Relaxed structures from a DFT study of the aqueous cleavage of the Si-O bond of SiF3-OSiH3 (a cluster model of SiO2) by HF with H3O⁺; 3 further explicit waters, its parts already together

They can include metastable forms and fragments. Learned potentials proposed many of the starting structures.

The products' complex (4 F, 13 H, 5 O and 2 Si atoms, charge +1, singlet), relaxed in B3LYP-D4 in a continuum of water:
24
pbc="F F F"
F 3.356 -2.067 -0.014
Si 1.905 -1.375 0.198
F 2.591 -0.031 0.899
F 1.105 -1.735 1.563
O -1.004 0.887 1.083
Si -0.898 0.846 2.754
F 1.143 -2.606 -0.624
O 0.814 2.167 -0.482
O 1.262 -0.3 -1.004
O -0.718 -0.98 -2.532
O -2.195 -0.738 -0.407
H -1.642 1.991 3.331
H -1.524 -0.428 3.163
H 0.52 0.915 3.168
H 0.489 2.701 -1.226
H -1.702 -0.049 0.213
H -0.392 1.464 0.56
H 1.519 2.689 -0.063
H 1.188 0.708 -0.84
H 0.548 -0.602 -1.658
H -0.695 -1.868 -2.929
H -0.908 -0.363 -3.26
H -1.68 -0.837 -1.278
H -3.082 -0.391 -0.615

An intermediate (4 F, 13 H, 5 O and 2 Si atoms, charge +1, singlet), relaxed in B3LYP-D4 in a continuum of water:
24
pbc="F F F"
F 0.434 -0.327 -3.365
Si -0.169 -0.09 -1.826
F -1.617 -0.824 -2.268
F 1.214 0.743 -1.382
O -0.896 0.355 -0.286
Si -2.403 -0.078 0.29
F 0.462 -1.568 -1.24
O 0.795 -2.2 1.191
O -0.896 1.579 -2.522
O 0.495 1.613 1.32
O 2.059 -0.266 2.285
H -2.556 -1.548 0.346
H -3.482 0.524 -0.525
H -2.461 0.474 1.665
H 0.668 -1.96 0.216
H -0.095 1.082 0.586
H 2.99 -0.208 2.008
H 1.298 -3.035 1.239
H -0.47 1.916 -3.329
H -0.946 2.323 -1.896
H 1.007 2.308 0.87
H 1.151 0.955 1.716
H 2.073 -0.314 3.258
H 1.343 -1.455 1.648
